Calculated properties

germanium-I, Ni interstitial (Ni$_{\mathrm{i}}$), neutral charge state; HSE06 (partly with r²SCAN force constants) + T-matrix and Boltzmann transport (remark: the same calculation in r2SCAN missed its lab check; rough, as an atom is too loosely held to be harmonic); n$_{defect}$ for a 10% reduction in κ$_{L}$ at room temperature 1.8e+19 cm^-3; n$_{defect}$ for a 50% reduction in κ$_{L}$ at room temperature 3.8e+20 cm^-3
sapphire (aluminum oxide), P atom occupying an Al lattice site (P$_{\mathrm{Al}}$), direction-averaged value for charge-neutral defects; r²SCAN + T-matrix and Boltzmann transport (remark: this method missed its lab check); n$_{defect}$ for a 10% reduction in κ$_{L}$ at room temperature 3.9e+19 cm^-3; n$_{defect}$ for a 50% reduction in κ$_{L}$ at room temperature 7.2e+20 cm^-3
AlSb (space group F-43m), interstitial H, charge -1, no free-carrier scattering; r²SCAN + T-matrix and Boltzmann transport (remark: this method missed its lab check on dopants that give free carriers; the defect's scattering is probably a little low); n$_{defect}$ for a 10% reduction in κ$_{L}$ at room temperature 4.7e+18 cm^-3; n$_{defect}$ for a 50% reduction in κ$_{L}$ at room temperature 6.8e+19 cm^-3
3C-silicon carbide, Sb atom occupying a Si lattice site (Sb$_{\mathrm{Si}}$), q = +1, without phonon-carrier scattering; HSE06 (partly with r²SCAN force constants) + T-matrix and Boltzmann transport (remark: the same calculation in r2SCAN missed its lab check on dopants that give free carriers; the defect's scattering is probably a little low; may not be converged in the phonon mesh; from a small supercell, whose images affect the defect strongly); n$_{defect}$ for a 10% reduction in κ$_{L}$ at room temperature 1.7e+18 cm^-3; n$_{defect}$ for a 50% reduction in κ$_{L}$ at room temperature 5e+19 cm^-3
c-boron nitride, Co atom occupying a B lattice site (Co$_{\mathrm{B}}$), q = -1, 3 unpaired spins, without phonon-carrier scattering; HSE06 (partly with r²SCAN force constants) + T-matrix and Boltzmann transport (remark: the same calculation in r2SCAN missed its lab check on dopants that give free carriers; the defect's scattering is probably a little low; leaves out scattering by the defect's spin or reorientation); n$_{defect}$ for a 10% reduction in κ$_{L}$ at room temperature 3.1e+18 cm^-3; n$_{defect}$ for a 50% reduction in κ$_{L}$ at room temperature 6e+19 cm^-3
zinc-blende indium(III) phosphide, Cl atom occupying a P lattice site (Cl$_{\mathrm{P}}$), q = +2, without phonon-carrier scattering; PBEsol (partly with r²SCAN force constants) + T-matrix and Boltzmann transport (remark: the same calculation in r2SCAN missed its lab check on dopants that give free carriers; the defect's scattering is probably a little low); n$_{defect}$ for a 10% reduction in κ$_{L}$ at room temperature 1.8e+18 cm^-3; n$_{defect}$ for a 50% reduction in κ$_{L}$ at room temperature 3.7e+19 cm^-3
diamond cubic Si (space group Fd-3m), W on Si's site, neutral, 2 unpaired electrons; PBEsol (partly with r²SCAN force constants) + T-matrix and Boltzmann transport (remark: the same calculation in r2SCAN missed its lab check; leaves out scattering by the defect's spin or reorientation; from a small supercell, whose images affect the defect strongly); n$_{defect}$ for a 10% reduction in κ$_{L}$ at room temperature 1.3e+18 cm^-3; n$_{defect}$ for a 50% reduction in κ$_{L}$ at room temperature 3.9e+19 cm^-3
wurtzite InN (space group P63mc), P on N's site, neutral, averaged over directions; r²SCAN + T-matrix and Boltzmann transport (remark: this method missed its lab check); n$_{defect}$ for a 10% reduction in κ$_{L}$ at room temperature 1.1e+19 cm^-3; n$_{defect}$ for a 50% reduction in κ$_{L}$ at room temperature 1.7e+20 cm^-3
wurtzite aluminum nitride (space group No. 186), O interstitial (O$_{\mathrm{i}}$), direction-averaged value for charge-neutral defects; r²SCAN + T-matrix and Boltzmann transport (remark: this method missed its lab check); n$_{defect}$ for a 10% reduction in κ$_{L}$ at room temperature 8.7e+18 cm^-3; n$_{defect}$ for a 50% reduction in κ$_{L}$ at room temperature 1.4e+20 cm^-3
bixbyite indium(III) oxide (space group No. 206), H interstitial (H$_{\mathrm{i}}$), q = +1, without phonon-carrier scattering; PBEsol (partly with r²SCAN force constants) + T-matrix and Boltzmann transport (remark: the same calculation in r2SCAN missed its lab check on dopants that give free carriers; the defect's scattering is probably a little low); n$_{defect}$ for a 10% reduction in κ$_{L}$ at room temperature 2.2e+20 cm^-3
cubic gallium(III) arsenide, Cd atom occupying a Ga lattice site (Cd$_{\mathrm{Ga}}$), q = -1, without phonon-carrier scattering; PBEsol (partly with r²SCAN force constants) + T-matrix and Boltzmann transport (remark: the same calculation in r2SCAN missed its lab check on dopants that give free carriers; the defect's scattering is probably a little low); n$_{defect}$ for a 10% reduction in κ$_{L}$ at room temperature 1e+19 cm^-3; n$_{defect}$ for a 50% reduction in κ$_{L}$ at room temperature 3.1e+20 cm^-3
zinc-blende aluminum arsenide, O atom occupying an As lattice site (O$_{\mathrm{As}}$), O relaxes away from the ideal site, net defect charge +1, phonon scattering by carriers not included; r²SCAN + T-matrix and Boltzmann transport (remark: this method missed its lab check on dopants that give free carriers; the defect's scattering is probably a little low); n$_{defect}$ for a 10% reduction in κ$_{L}$ at room temperature 2.8e+18 cm^-3; n$_{defect}$ for a 50% reduction in κ$_{L}$ at room temperature 3.6e+19 cm^-3
wurtzite zinc(II) oxide, P atom occupying an O lattice site (P$_{\mathrm{O}}$), charge q = 0, spin moment 1 μ$_{B}$, orientationally averaged; PBEsol (partly with r²SCAN force constants) + T-matrix and Boltzmann transport (remark: the same calculation in r2SCAN missed its lab check; leaves out scattering by the defect's spin or reorientation; the change in the bonds probably reaches beyond the atoms calculated; sensitive to a small gap between the defect's levels); n$_{defect}$ for a 10% reduction in κ$_{L}$ at room temperature 1.1e+19 cm^-3; n$_{defect}$ for a 50% reduction in κ$_{L}$ at room temperature 1.8e+20 cm^-3
B1 magnesia, Mn atom occupying a Mg lattice site (Mn$_{\mathrm{Mg}}$), charge q = 0, 2S = 5; HSE06 (partly with r²SCAN force constants) + T-matrix and Boltzmann transport (remark: the same calculation in r2SCAN missed its lab check; leaves out scattering by the defect's spin or reorientation); n$_{defect}$ for a 10% reduction in κ$_{L}$ at room temperature 5.7e+19 cm^-3
cubic C (carbon) (space group No. 227), Li interstitial (Li$_{\mathrm{i}}$), q = -1, without phonon-carrier scattering; PBEsol (partly with r²SCAN force constants) + T-matrix and Boltzmann transport (remark: the same calculation in r2SCAN missed its lab check on dopants that give free carriers; from a small supercell, whose images affect the defect strongly); n$_{defect}$ for a 10% reduction in κ$_{L}$ at room temperature 2.9e+18 cm^-3; n$_{defect}$ for a 50% reduction in κ$_{L}$ at room temperature 4.3e+19 cm^-3
zinc-blende GeSi, Be atom occupying a Ge lattice site (Be$_{\mathrm{Ge}}$), modeled as ordered, charge state q = -2, no phonon scattering by electrons or holes; PBEsol (partly with r²SCAN force constants) + T-matrix and Boltzmann transport (remark: the same calculation in r2SCAN missed its lab check on dopants that give free carriers; from a small supercell, whose images affect the defect strongly; the real, disordered material conducts heat much less well); n$_{defect}$ for a 10% reduction in κ$_{L}$ at room temperature 1.5e+19 cm^-3; n$_{defect}$ for a 50% reduction in κ$_{L}$ at room temperature 2e+20 cm^-3
rutile germania, As atom occupying a Ge lattice site (As$_{\mathrm{Ge}}$), +1 charge state, excluding phonon scattering by free carriers, isotropic average; PBEsol (partly with r²SCAN force constants) + T-matrix and Boltzmann transport (remark: the same calculation in r2SCAN missed its lab check on dopants that give free carriers; the defect's scattering is probably a little low; the change in the bonds probably reaches beyond the atoms calculated); n$_{defect}$ for a 10% reduction in κ$_{L}$ at room temperature 3.2e+20 cm^-3
cubic boron arsenide (space group No. 216), N interstitial (N$_{\mathrm{i}}$), q = +1, without phonon-carrier scattering; r²SCAN + T-matrix and Boltzmann transport (remark: this method missed its lab check on dopants that give free carriers; rough, as an atom is too loosely held to be harmonic); n$_{defect}$ for a 10% reduction in κ$_{L}$ at room temperature 5.1e+17 cm^-3; n$_{defect}$ for a 50% reduction in κ$_{L}$ at room temperature 5.3e+18 cm^-3
rhombohedral ZnInGaO$_{4}$ (indium gallium zinc oxide) (space group No. 160), Cr atom occupying a Ga lattice site (Cr$_{\mathrm{Ga}}$), orientationally averaged, ordered configuration, +1 charge state with 2 unpaired electrons, without scattering by free carriers; r²SCAN + T-matrix and Boltzmann transport (remark: this method missed its lab check on dopants that give free carriers; the defect's scattering is probably a little low; leaves out scattering by the defect's spin or reorientation; the real, disordered material conducts heat much less well); n$_{defect}$ for a 10% reduction in κ$_{L}$ at room temperature 3.3e+20 cm^-3
cubic boron phosphide, As atom occupying a B lattice site (As$_{\mathrm{B}}$), q = +2, without phonon-carrier scattering; r²SCAN + T-matrix and Boltzmann transport (remark: this method missed its lab check on dopants that give free carriers); n$_{defect}$ for a 10% reduction in κ$_{L}$ at room temperature 1.5e+18 cm^-3; n$_{defect}$ for a 50% reduction in κ$_{L}$ at room temperature 3.8e+19 cm^-3
alpha-gallium(III) oxide, C atom occupying an O lattice site (C$_{\mathrm{O}}$), q = +4, C relaxed off-site to a vacancy–interstitial-like geometry, no electron–phonon scattering, isotropic average; PBEsol (partly with r²SCAN force constants) + T-matrix and Boltzmann transport (remark: the same calculation in r2SCAN missed its lab check on dopants that give free carriers; the defect's scattering is probably a little low); n$_{defect}$ for a 10% reduction in κ$_{L}$ at room temperature 1.1e+19 cm^-3; n$_{defect}$ for a 50% reduction in κ$_{L}$ at room temperature 1.8e+20 cm^-3
zinc-blende AlP (space group F-43m), interstitial O, charge -2, no free-carrier scattering; HSE06 (partly with r²SCAN force constants) + T-matrix and Boltzmann transport (remark: the same calculation in r2SCAN missed its lab check on dopants that give free carriers; the defect's scattering is probably a little low); n$_{defect}$ for a 10% reduction in κ$_{L}$ at room temperature 6.5e+18 cm^-3; n$_{defect}$ for a 50% reduction in κ$_{L}$ at room temperature 8.5e+19 cm^-3
baddeleyite-type hafnia, P atom occupying a Hf lattice site (P$_{\mathrm{Hf}}$), defect charge -1, with off-site relaxation of P, no phonon scattering by electrons or holes, mean over crystal directions; HSE06 (partly with r²SCAN force constants) + T-matrix and Boltzmann transport (remark: the same calculation in r2SCAN missed its lab check on dopants that give free carriers; the defect's scattering is probably a little low; the host's anharmonic force constants fit less well than usual); n$_{defect}$ for a 10% reduction in κ$_{L}$ at room temperature 5.4e+19 cm^-3; n$_{defect}$ for a 50% reduction in κ$_{L}$ at room temperature 8.2e+20 cm^-3
beta-silicon nitride (space group No. 176), Cr atom occupying a Si lattice site (Cr$_{\mathrm{Si}}$), neutral defect with 2 unpaired electrons, directionally averaged; HSE06 (partly with r²SCAN force constants) + T-matrix and Boltzmann transport (remark: the same calculation in r2SCAN missed its lab check; leaves out scattering by the defect's spin or reorientation; this method makes the pure crystal's conductivity far too high; a defect's relative effect may be much too large); n$_{defect}$ for a 10% reduction in κ$_{L}$ at room temperature 7.5e+18 cm^-3; n$_{defect}$ for a 50% reduction in κ$_{L}$ at room temperature 1.2e+20 cm^-3